DFT results

[HISS] AuKS3(001) surface (space group C2/c), film thickness 10.3 Å: ionisation energy = 5.70 eV
[MACE-MPA-0 (machine-learned potential)] Al3IrFe2 (space group P4/mmm): formation energy per atom = -0.55 eV per atom
[r²SCAN] HfWRuC (space group P-6m2), Mo substituting for W, 1 in 8: energy of substitution = -0.01 eV
[GGA-PBEsol] PtU(11-20) surface (space group R-3m), film thickness 5.7 Å: computed energy band gap = 0.00 eV [measured: bulk PtU (phase not stated): band gap 0 eV (a metal, no gap)]
[r²SCAN] GaInScN3 (space group P-3m1), C-on-N substitution (C_N) (next to 3 Ga and 3 In), site fraction 1/24: a = 3.173 angstrom, lattice parameter c = 15.39 angstrom, average bond length at the dopant site (6 nearest neighbors) = 2.253 angstrom, change in cell volume per atom = 0.522 %
[HSE06] Ra2GeO4(001) surface (space group I4/mmm), film thickness 13.3 Å: computed energy band gap = 2.88 eV
[r²SCAN] Ga2V6C (space group I4/mmm), neutral vacancy on the Ga sublattice (v_Ga), supercell of 36 atoms (remark: doubtful: the average over energy may be far from the value at the Fermi level itself, and can even change the other way): density of states within about 0.4 eV of the Fermi energy = 0.726 states/eV per atom
[WC] PdHf2Ge2 (space group P4/mbm), As-on-Ge substitution (As_Ge), site fraction 1/12: density of states within about 0.4 eV of the Fermi energy = 0.413 states/eV per atom
[GGA-PBEsol] AlTi3C (space group R-3m): density of states within about 0.4 eV of the Fermi energy = 0.667 states/eV per atom
[r²SCAN+D3(BJ)] VZrTe4 (space group P2/m) (remark: doubtful): density of states within about 0.2 eV of the Fermi energy = 0.371 states/eV per atom
[r²SCAN] Cu2MnRb2Te4(110) surface (space group C2/m), film thickness 7.6 Å: magnetic moment = 0.33 Bohr magnetons per atom
[GGA-PBEsol] YScFe2CGe2 (space group Cm), (010) surface, 3.9 Å film: surface energy = 2.07 J/m2
[PBEsol+DMFT] GaNi14Cr (space group P4/mmm), neutral vacancy on the Ni sublattice (V_Ni) (site 2 of 5), supercell of 32 atoms: largest long-lived d-shell local moment in the paramagnetic state = 2.446 μ_B, largest equal-time local magnetic moment of any d shell = 3.078 μ_B
[HSE06] IrCs2OCl5(001) surface (space group Cmcm), film thickness 8.6 Å: computed energy band gap = 2.67 eV
[GGA-PBEsol] CeCu2In (space group Fm-3m), (110) surface, 9.4 Å film: surface energy = 1.33 J/m2
[r²SCAN+SOC] Nb2B3 (space group Cmcm), Zr-on-Nb substitution (Zr_Nb) (7-fold site), doped with 25% zirconium: density of states within about 0.4 eV of the Fermi energy = 0.257 states/eV per atom
[HSE06] Ga2Y2Se (space group R-3m), S-on-Se substitution (S_Se), site fraction 1/7: energy of substitution = -0.19 eV
[r²SCAN] Sn3Ge4 (space group P1): a = 4.283 angstrom, lattice parameter b = 9.632 angstrom, lattice parameter c = 10.47 angstrom
[r²SCAN] RuNa4H6 (space group R-3c), Re-on-Ru substitution (Re_Ru), site fraction 1/4: a = 9.074 angstrom, lattice parameter c = 11.34 angstrom, average bond length at the dopant site (6 nearest neighbors) = 1.796 angstrom, change in cell volume per atom = 1.362 %
[GGA-PBEsol] ordered Cd0.75Hg0.25S0.5Te0.5 (space group R3m), I-on-Te substitution (I_Te) (next to 1 Cd and 3 Hg), site fraction 1/8: computed ε(lowest unoccupied) − ε(highest occupied) = 0.000 eV
[optB86b-vdW] Al6Cu5Ni (space group Cmmm), neutral vacancy on the Cu sublattice (V_Cu) (site 2 of 3), 36-atom supercell, referenced to the pure elements (remark: doubtful: it includes the strain energy of another functional's geometry): defect formation energy = -0.06 eV
[HSE12] ZnAg2Si2 (space group C2/m): computed energy band gap = 0.00 eV
[PBEsol+U] FeLa2LiO6 (space group R-3), Sc-on-La substitution (Sc_La), site fraction 1/8 (remark: not the ground state): net μ_spin per cell = 12 μ_B, largest single-site spin moment (m_max) = 2.753 μ_B
[r²SCAN-L] GaAlBi2 (space group R3m), neutral H interstitial, 28-atom cell: density of states within about 0.4 eV of the Fermi energy = 0.124 states/eV per atom
[PET-OMat-S (machine-learned potential)] VNb3As4Te4 (space group C2): volume = 20.6 Å³ per atom
[r²SCAN] WPtAu (space group P4/nmm), (110) surface, 9.8 Å film: mean nearest-neighbor separation = 2.721 angstrom, film thickness t from the outermost nuclear positions = 8.175 angstrom, minimum interatomic distance = 2.642 angstrom
[HSE06+D3(BJ)] 2H-TaS2, Rh-on-Ta substitution (Rh_Ta), site fraction 1/8: energy of substitution = 1.33 eV
[r²SCAN] AuPd2Y3Mg3(10-10) surface (space group P-62m), film thickness 19.3 Å: mean nearest-neighbor separation = 2.837 angstrom, film thickness t from the outermost nuclear positions = 17.95 angstrom, minimum interatomic distance = 2.704 angstrom
[LDA] In3Hf2Mg(110) surface (space group P4/mmm), film thickness 8.8 Å: vacuum work function = 4.14 eV
[r²SCAN+rVV10] β-Ga2Se3 (space group Cc), Cu-on-Ga substitution (Cu_Ga) (site 2 of 2), site fraction 1/12 (remark: doubtful: it includes the strain energy of another functional's geometry): energy of substitution = 2.22 eV
[mTASK] InCsBr2(001) surface (space group C2/c), film thickness 10.0 Å: electron affinity (EA) = 0.34 eV
[r²SCAN] RhPtNi2 (space group I-4m2): formation energy per atom = -0.06 eV per atom